Calculated properties

Compound	Space group	Case	Functional	Remark	Result
HgAu₂Te₂	#59	-	SG4	-	E_form 0.01 eV per atom
CuScHf	#107	-	MS2	doubtful: it includes the strain energy of another functional's geometry	E_form -0.09 eV per atom
InRbGeBr₆	#149	-	PBEsol	-	softest optical mode frequency at q = 0 (negative if unstable) 15.96 cm-1; mean clamped-ion dielectric constant 3.641; mean long-wavelength refractive index 1.908
RuMn₂Cr	#225	on the lattice of CrMn2Ni	OFR2	doubtful	density of states N(E) averaged over approximately E_F ± 0.2 eV 0.626 states/eV per atom; mean Fermi speed 2.453 10⁵ m/s; spin polarization ratio near the Fermi energy 72.94 %; largest single-site spin moment (m_max) 2.861 Bohr magnetons
metallic rhodium	#229	-	r²SCAN+SOC	-	magnetic moment 0.74 μB/atom
Hf6CO2	P-31m	-	PBEsol	-	compression modulus 182 GPa
ZnNiY₂	#225	-	PBEsol	-	compression modulus 80 GPa
Zn₃Be₂SSe₄	#160	-	r²SCAN	-	E_form -0.88 eV per atom